Simulation summary

| crystal | space group | functional | mean atomic volume [A^3/atom] |
|---|---|---|---|
| orthorhombic GeO$_{8}$Si$_{2}$Ti | Immm | PBEsol | 8.8 |